Computed values

non-crystalline In–Ga–Zn oxide with [In]:[Ga]:[Zn] = 10:1:1, In atom (neighbours O at 2.03, 2.09, 2.09 and 2.24 Å; nearest metal In at 3.15 Å; 2.23 Å from the defect) at an O vacancy (charge +1; the missing O was bonded to 3 In and 1 Zn; nearest metals In at 2.2 Å, In at 2.2 Å, Zn at 2.7 Å, In at 2.8 Å and Zn at 3.7 Å); DFT (r2SCAN) (remark: a learned potential made the glass; this form is never the stable one in HSE06); spin-up minus spin-down s-electron count in the atomic PAW sphere 0.009 electrons; p-orbital spin population in the atom's PAW sphere 0.011 electrons; net spin of d character in the atom's projector augmented-wave sphere 0.007 electrons
the reaction WCl6* → WCl5* + Cl* on W(110); r²SCAN+rVV10//rev-vdW-DF2 (remark: the same calculation in rev-vdW-DF2 missed its lab check; it probably has a faster way to split); ETS − EIS, with the adsorbed reactant as initial state 0.13 eV; transition-state energy relative to the gas-phase reactant -3.67 eV
IrO2/o-HfO2/IrO2 stack in short circuit ((001)-oriented Pca2_1 film, O-terminated (100) electrodes), 8 cation planes thick, rutile IrO2 strained to fit the film, abrupt single-domain model, polarization counted from cubic fluorite; RPBE on r²SCAN+rVV10 geometries (remark: the same calculation in r2SCAN+rVV10 missed its lab check; the electrode is strained by up to 5.1%; includes any change in the interface's bonding); change in electron Schottky barrier height on polarization reversal (P away from minus toward the electrode) 1.79 eV
*SiH2Cl2 → *SiHCl2 + *H on Mo5Si3(110) (Si-terminated); optB88-vdW//rev-vdW-DF2 (remark: the same calculation in rev-vdW-DF2 missed its lab check; the barrier may be too low, as DFT didn't follow the whole path; it probably has a faster way to split); ETS − EIS, with the adsorbed reactant as initial state 0.00 eV; transition-state energy relative to the gas-phase reactant -1.27 eV
Cl_O in a-InGaZnO4, oxygen site, original nearest neighbors: Ga 1.83 Å, In 2.11 Å, In 2.18 Å, In 2.27 Å; hybrid DFT (HSE06) (remark: a learned potential made the glass; not checked against measurements; one site in one model; the ion has left its site, so it's more like an interstitial near a neutral vacancy; includes a lasting rearrangement of the glass; a lower form of another sort isn't counted); (1-/1+) thermodynamic transition level below the conduction band edge 0.25 eV
rutile germanium dioxide (space group P42/mnm), interstitial Cl atom; DFT (r2SCAN); Bader charge on Cl for defect charge state q = +3 0.98 e; Bader charge on Cl for defect charge state q = +2 0.55 e; Bader charge on Cl for defect charge state q = +1 0.23 e; Bader charge on Cl for defect charge state q = -1 -0.59 e
gas-phase dissociative electron attachment e⁻ + MeCH=NH → CH3CHN + H⁻, parent molecule: ethanimine; B2GP-PLYP-D3(BJ)//ωB97X-D3(BJ) (remark: not checked against measurements); Eth (thermochemical, 0 K) 3.23 eV
HfO2:Sc,Ta (6.25 and 6.25 cat%, respectively) in the monoclinic P21/c phase, σ = 0, single SQS configuration, Hf28Sc2Ta2O64; r²SCAN+rVV10; mean atomic charge of Sc from Bader analysis 2.13 e; mean atomic charge of Hf from Bader analysis 2.72 e; mean atomic charge of Ta from Bader analysis 3.04 e; mean atomic charge of O from Bader analysis -1.35 e
Bi at the Σ5 (210)[001] symmetric tilt grain boundary in fcc Al, substituting for Al 1.3 Å from the boundary plane, one solute atom per 0.89 nm²; DFT (r2SCAN) (remark: this method missed its lab check); energy change on moving the solute from a substitutional site in bulk Al to the segregation site -0.79 eV
an extra Co atom in fluorosilicate glass (SiOF) with 7% F, mean over cells' lowest sites; HSE06 on r²SCAN geometries (remark: not checked against measurements; the glass is a bond-switching model); (1+/2+) thermodynamic transition level above the valence band edge 2.83 eV; (0/1+) thermodynamic transition level above the valence band edge 5.35 eV; (1-/0) thermodynamic transition level above the valence band edge 5.71 eV
Al3O3N in the amorphous state, one Ar atom, closest guest–host pair Ar···O at 2.58 Å, in one cell's bottleneck, bounded by a ring of 6 Al, 1 N and 5 O and centred 1.33 Å from the nearest atom of the glass without the guest; r²SCAN on r²SCAN+rVV10 geometries (remark: not checked against measurements; a learned potential made the glass; bonds of the glass change; a lower path may be missing); permeation barrier (highest point on the lowest-barrier path through the glass, relative to the free gas) 6.22 eV; diffusion activation energy ED (maximum along the most favourable pathway through the glass, measured from the most stable site) 3.64 eV
α-quartz silica, pair made of C at the O position and an interstitial F atom, global-minimum configuration found for each charge state; hybrid DFT (HSE06) (remark: not checked against measurements); relaxation volume ΔV_rel of the 0 charge state 18.1 Å³
CH3CH2CH/Mo(110); rev-vdW-DF2; shortest C–Mo bond length between adsorbate and surface 2.18 Å; shortest H–Mo bond length between adsorbate and surface 1.99 Å; maximum C-H bond length within the adsorbate 1.16 Å; largest C-C bond length inside the adsorbate 1.53 Å
Si adatom on Ru(0001) precovered with 11.8 O atoms per nm², 1.02 nm² of surface per periodic cell; optB88-vdW//rev-vdW-DF2 (remark: the same calculation in rev-vdW-DF2 missed its lab check on clean surfaces); formation energy with SiH4(g) and H2(g) as reference states -0.03 eV; change in adsorption energy relative to the clean surface (positive = weaker binding) 1.11 eV
silicon nitride Si-N scission by HF2⁻ with NH4⁺ (aqueous, cluster model Si(NH2)3-NHSiH3), associative route in 1 M pre-associated etchant with 3 extra explicit solvent waters; r²SCAN-D4/SMD//B3LYP-D4 (remark: this method missed its lab check; probably overstates the barrier, as another protonated group would leave first; ωB97M-V's Si-N barriers are far below those from measured etch rates); effective activation Gibbs energy at 25 °C (maximum rise above the lowest preceding minimum, reactants and off-path minima included) 40.9 kJ/mol; log10 of the Eyring rate constant per bond (s⁻¹) at 25 °C and 1 M preassociated etchant 5.6
one Ne atom on free-standing monolayer h-BN with a four-atom hole (one N and its three neighbours) whose 6 rim atoms are replaced by O; transition-state theory on RPBE-D3(0) on r²SCAN+rVV10 geometries (remark: not checked against measurements; rough, by a factor of ten or more; no tunnelling); log10 of the crossing frequency in s⁻¹ through a single pore from the gas at 1 bar, 25 °C -0.7; log10 of the crossing frequency in s⁻¹ through a single pore from the gas at 1 bar, 400 °C 3.4
the reaction CH3C(C)CH* → CH3CC* + CH* on Al/Co-terminated CoAl(110); harmonic transition-state theory on rev-vdW-DF2 (remark: this method missed its lab check on barriers); log10 of the forward rate constant in s⁻¹ at 200 °C 6.2; log10 of the forward rate constant in s⁻¹ at 300 °C 7.4; log10 of the forward rate constant in s⁻¹ at 400 °C 8.3; log10(k_rev/s⁻¹) at 300 °C, per site at unit coverages 2.4
one Ti atom on an ideal, vacancy-free GaS ML membrane (freestanding); RPBE on r²SCAN+rVV10 geometries (remark: not checked against measurements; a trap on the path costs more to leave; the highest hop lies on one face, not in the crossing); cross-layer diffusion barrier starting at the landing site 0.01 eV
pristine Ir(111), surface Ir atom (bonded to 9 Ir, and to Cl of the adsorbate; level with the adsorbate-free surface's top heavy atom; one of 6 alike) beside reacted PCl3 (split into ClP (on Ir) and 2 × Cl (on Ir)), areal coverage of 0.98 per square nanometer; RPBE ΔSCF on r²SCAN+rVV10 geometries (remark: its lab check passed, but had no case like this; other products may be lower); Ir 4f7/2 binding energy (referenced to the Fermi level, calibrated to one measured line) 60.50 eV; Ir 4f7/2 core-level shift with respect to the substrate line -0.30 eV
gas-phase protolysis Ru(EtCp)2 + N2H4 → Ru(NH2NH)(EtCp) + EtCpH, EtCpH: 1-ethylcyclopentadiene; ωB97M-V//ωB97X-D3(BJ) (remark: this method missed its lab check on activation energies; the saddle lies below the separated products; part of the path wasn't followed, so the barrier may be higher); ΔH‡ (298 K, singlet path, vs. separated reactants) 199.9 kJ/mol
single Ti vacancy in amorphous Ti42C17N41, unweighted average over sites; PBEsol on r²SCAN geometries (remark: not checked against measurements; a learned potential made the glass; sites were chosen for an easy hop of the host's atom); formation energy referenced to bulk Ti 4.25 eV
gaseous PHBr2⁻, doublet, anion of: dibromophosphine; ωB97X-D3(BJ); Hirshfeld charge on P -0.04 e; Hirshfeld charge on H -0.03 e; Hirshfeld (stockholder) charge of each Br atom -0.47 e; unpaired spin population on phosphorus from Hirshfeld analysis 0.81; unpaired spin population on hydrogen from Hirshfeld analysis 0.03; Hirshfeld spin on each Br 0.08
polar orthorhombic (Pca21) Hf0.5Zr0.5O2 with Ge on 3.12% of the cation sites and uncompensated vacancies on 3.12% of the O sites, stress-free, one quasi-random Zr16Hf15GeO62 cell, single domain, axis 1 the long one and 3 along the polarization as counted from fluorite; DFT (r2SCAN) (remark: not checked against measurements); piezoelectric tensor element e33 -1.36 C/m2; piezoelectric tensor element e31 -1.79 C/m2; piezoelectric tensor element e32 -1.76 C/m2; piezoelectric tensor element e15 -0.28 C/m2; piezoelectric tensor element e24 0.66 C/m2
surface reaction cyclo[C(CH3)(SiH3)CHCHCHCH](ads) → MeCp(ads) + SiH3(ads) on PtSi(011) with Si termination (b < a < c setting); harmonic transition-state theory on r²SCAN+rVV10//rev-vdW-DF2 (remark: the same calculation in rev-vdW-DF2 missed its lab check on barriers); log10 of the forward rate constant in s⁻¹ at 200 °C -0.3; log10 of the forward rate constant in s⁻¹ at 300 °C 1.9; log10 of the forward rate constant in s⁻¹ at 400 °C 3.5; log10(k_rev/s⁻¹) at 300 °C, per site at unit coverages -5.5; base-10 logarithm of the reactive sticking coefficient at 300 °C 0.0
Al3Sc (scandium trialuminide) (space group Pm-3m), free-standing 1.89 nm thick (111) film, 8 atomic layers thick, top surface covered by an ordered oxygen overlayer at 3.5 atoms nm⁻², T = 300 K, current ∥ [10-1], from atomic-sphere projections; DFT (r2SCAN); relative contribution of adsorbed oxygen to the ballistic conductance 1.4 %; proportion of the total ballistic conductance G_bal on the Al and Sc atoms of plane 1 from the top 11.2 %; proportion of the total ballistic conductance G_bal on the Al and Sc atoms of plane 2 from the top 12.0 %; proportion of the total ballistic conductance G_bal on the Al and Sc atoms of plane 3 from the top 10.3 %; proportion of the total ballistic conductance G_bal on the Al and Sc atoms of plane 4 from the top 11.6 %; proportion of the total ballistic conductance G_bal on the Al and Sc atoms of plane 5 from the top 11.5 %
Σ27 (115)[1-10] symmetric tilt grain boundary in diamond-cubic C; DFT (r2SCAN) (remark: from thin grains and few k-points, so it can be tenths of an eV off; a lower structure may exist); computed electronic band gap 4.55 eV
conversion of MoO(OH)Cl2* and H* to MoOCl2* and H2O* on the mixed Mo–N termination of β-Mo2N(001); rev-vdW-DF2; Mo–O distance in the transition state, breaking bond 3.43 Å; length of the forming O-H bond in the transition state 1.34 Å; imaginary frequency of the transition state (magnitude, rigid slab) 1286 1/cm; net QTAIM charge on the adsorbate in the transition state -1.51 e; E_ZPE(TS) − E_ZPE(IS) -0.09 eV
bare AlN(10-10), band of the antisymmetric C-H stretch of CH3 bonded to Si (the lower in wavenumber of 2 such; 2 modes per cell) at the reacting site after the step SiMe3(NMe2) → SiMe3* + NMe2*, 0.9 nm² cell; DFT (PBEsol) (remark: not checked against measurements; the product may have lower forms; rough, from few k-points); infrared intensity per cell, sum of the two in-plane polarizations 18 km/mol
process e⁻ + C2F5I → CF2ICF2⁻ + F (DEA, gas phase, product anion as loosely associated fragments), parent molecule: pentafluoroiodoethane; PBE0-D3(BJ)//ωB97X-D3(BJ) (remark: not checked against measurements); Eth (thermochemical, 0 K) 2.08 eV
CCCHCC adsorbed on Al/Ni-terminated NiAl(110); r²SCAN+rVV10//rev-vdW-DF2 (remark: the same calculation in rev-vdW-DF2 missed its lab check); formation energy with CH4(g) and H2(g) as reference states 9.02 eV
F at the coincidence interface between Ir(111) and bcc Ta(110), lowest-energy site, 1 solute atom per 0.77 nm², 6:5 coincidence of surface unit cells, 19.5° in-plane rotation, Ta strained by 0.8% and -1.3%; DFT (r2SCAN) (remark: an idealized interface, with no sites tried inside the Ta); shortest F-Ta distance from the solute 2.06 Å; Bader charge of solute F -0.87 e; F solute Voronoi volume 12.1 Å³
NiAs-type IrSn; RPBE; lattice parameter a 4.060 Å; unit-cell parameter c 5.685 Å; vs experiment: a = 3.99 Å (NiAs type)